{"compound": "dangling bond on a Si atom bonded to three Si, with added O, near the interface of nitrided SiO2 on Si(001)", "system": "1.4 Å into the Si from interface 1", "method": "r2SCAN meta-GGA", "remark": "one site in one model; shallow levels aren't counted; a lower structure may be missing; the passivant also bonds to other atoms", "thermodynamically stable charge state across the entire band gap of Si [e]": -1}
{"compound": "interstitial O near the interface of HfO2 on Si(001)", "system": "0.7 Å into the Si from interface 1, the upper (001) face of Si against HfO2, bonded to 2 Si at charge 0, bonded to 1 Hf + 2 Si at charge -2", "method": "TASK", "remark": "one site in one model; shallow levels aren't counted", "thermodynamically stable charge state across the entire band gap of Si [e]": 0.00}
{"compound": "(110)-oriented Si with a HfO2/SiO2 stack on top", "system": "Si dangling bond (backed by three Si, a centre of the Pb family) with added F near the interface, 0.6 Å into the Si from interface 4, the lower (110) face of Si against SiO2", "method": "r2SCAN meta-GGA", "remark": "one site in one model; shallow levels aren't counted; a lower structure may be missing", "thermodynamically stable charge state across the entire band gap of Si [e]": 0.00}
{"compound": "dangling bond on twofold Si-coordinated N with F added near the Si3N4/Si(001) interface", "system": "1.4 Å into the amorphous Si3N4 from interface 2", "method": "HSE06 hybrid DFT", "remark": "one site in one model; shallow levels aren't counted; a lower structure may be missing", "thermodynamically stable charge state across the entire band gap of Si [e]": 0.00}